{"formula": "Mo-decorated Σ3(111)/[1-10] coherent twin GB in fcc-Rh", "case": "substituting for Rh, 3.2 solute atoms per nm²", "xc": "r2SCAN + Landauer transport", "remark": "this method missed its lab check on pure metals' clean boundaries; may not be converged", "segregation-induced change in GB specific resistance [fΩ m²]": 0.135, "specific resistance [fΩ m²]": 0.209, "average probability of electron reflection [%]": 31.6, "Landauer G/A [×10¹⁵ S/m²]": 1.512}
{"formula": "monoclinic ZrO2", "case": "La_{Zr}–Nb_{Zr}, charge -1, spin 1/2, about C1 symmetry, nucleus: O with 1 Nb at 2.04 Å and 2 Zr at 2.10 to 2.14 Å, 2.04 Å from the atom with the most spin", "xc": "r2SCAN on HSE06 geometries", "eQV_zz/h at the ¹⁷O nucleus [MHz]": -1.56, "net unpaired spin inside the atomic Voronoi polyhedron [electrons]": 0.030}
{"formula": "GaAs", "case": "N_{As}–O_{As}, charge 0, spin 1/2, about Cs symmetry, nucleus: As with 4 Ga at 2.45 to 2.46 Å, 6.28 Å from the atom with the most spin, mean of 2 alike", "xc": "r2SCAN on HSE06 geometries", "remark": "this charge is never the stable one; rough, as it's sensitive to the k-mesh", "CQ(⁷⁵As) [MHz]": -6.24}
{"formula": "beta-Ga2O3", "sg": "C2/m", "case": "vacancy of Ga next to interstitial H, on the Ga site with 4 O neighbours at a mean 1.84 Å, net spin 2 μB at charge +2 and 1 μB at charge +1", "xc": "DD-r2SCAN", "remark": "the same atoms are lower as another defect; the host also self-traps holes; such values missed their lab check", "vertical emission energy for radiative hole capture at charge state +1 [eV]": 0.20, "vertical excitation energy from the VBM to the defect level, initial charge state +2 [eV]": 4.55}
{"formula": "single Ir_Mo defect on a site 4.0 Å under the stepped (321) surface of Mo", "xc": "BEEF-vdW on rescaled rev-vdW-DF2 geometries", "remark": "the same calculation in rev-vdW-DF2 missed its lab check on pure metals", "formation energy of substitutional Ir on the Mo site (referenced to the elemental solids) [eV]": 0.25}
{"formula": "Si(110) covered with hydrogen except at the reacting site", "case": "band of the P-H stretch of PH2 bonded to Ge (2 modes per cell) at the reacting site after the step PH3(g) → PH2* + H* (at two bonded surface atoms (bare Ge and bare Ge)), 1.3 nm² cell", "xc": "PBEsol", "remark": "the product may have lower forms", "avg. bond length (stretching bonds) [Å]": 1.435}
{"formula": "amorphous In-Ga-Zn-O (In:Ga:Zn = 3:1:2)", "case": "In atom (neighbours O at 2.04, 2.08, 2.18, 2.22 and 2.28 Å; nearest metal Zn at 3.14 Å; 2.27 Å from the defect) at an O vacancy (charge +2; the missing O was bonded to 4 In; nearest metals In at 2.3 Å, In at 2.4 Å, In at 2.5 Å, In at 2.6 Å and Ga at 3.5 Å)", "xc": "LAK ΔSCF on r2SCAN geometries", "remark": "not checked against measurements; a learned potential made the glass; without the cell's charged background, about 0.2 eV higher per unit of positive charge", "In 3d core-level binding energy shift relative to the In average in the defect-free film [eV]": 0.59}
{"formula": "an extra Ni atom in amorphous SiOₓ with x = 1.75", "case": "Fermi level at mid-gap", "xc": "PBEsol on r2SCAN geometries", "remark": "not checked against measurements; the glass is a bond-switching model", "most stable charge state [e]": 0.00}
{"formula": "bare Al(111)", "case": "ordered monolayer of the alcohol C18H38O (R-OH → RO* + ½ H2, R = octadecyl)", "xc": "r2SCAN+rVV10 on rev-vdW-DF2 geometries", "remark": "this kind of calculation missed its lab check", "packing density with the lowest energy per molecule among 3.63, 4.15 and 4.84 [molecules/nm²]": 3.63}
{"formula": "4-atom aluminum nucleus on the clean TiC(100) surface", "case": "lowest form found, unreacted with the surface", "xc": "PBEsol", "remark": "the same calculation in r2SCAN+rVV10 missed its lab check", "Eb = [n E_adatom/slab − E_cluster/slab − (n − 1) E_slab]/n [eV]": 0.90, "E_(N−1) + E1 − EN (adsorbed clusters and isolated adatom) [eV]": 2.09, "excess energy per atom relative to the bulk metal [eV]": 0.00, "cohesive energy per atom of the adsorbed cluster, including its bonding to the surface, vs. free atoms (positive = bound) [eV]": 3.81, "E_frag (2 + 2 atoms, fragments adsorbed) [eV]": 2.69}
{"formula": "amorphous In-Ga-Zn oxide (In:Ga:Zn = 5:1:3)", "case": "O atom (bonded to 2 In, 1 Ga and 1 Zn at 1.97 to 2.33 Å), defect-free, quenched sample 5", "xc": "LAK on r2SCAN geometries", "remark": "such values missed their lab check; a learned potential made the glass", "¹⁷O C_Q [MHz]": 2.17}
{"formula": "AlN", "sg": "P63mc", "case": "ordered alloy with Sn on 1 of 8 Al sites, wurtzite structure, neutral Al7SnN8 cell of symmetry Cm, in tension along [0001], other stresses relaxed", "xc": "r2SCAN", "remark": "the cell distorts with no load, and only one orientation of that was followed; on a k-mesh that may miss the band edges", "calculated energy gap Eg at 0% elongation (top of the filled states to bottom of the empty states, vanishing if the solute adds free electrons or holes) [eV]": 0.00, "calculated energy gap Eg at 1% elongation (top of the filled states to bottom of the empty states, vanishing if the solute adds free electrons or holes) [eV]": 0.00, "calculated energy gap Eg at 2.5% elongation (top of the filled states to bottom of the empty states, vanishing if the solute adds free electrons or holes) [eV]": 0.00, "calculated energy gap Eg at 5% elongation (top of the filled states to bottom of the empty states, vanishing if the solute adds free electrons or holes) [eV]": 0.00, "calculated energy gap Eg at 7.5% elongation (top of the filled states to bottom of the empty states, vanishing if the solute adds free electrons or holes) [eV]": 0.00, "calculated energy gap Eg at 10% elongation (top of the filled states to bottom of the empty states, vanishing if the solute adds free electrons or holes) [eV]": 0.00}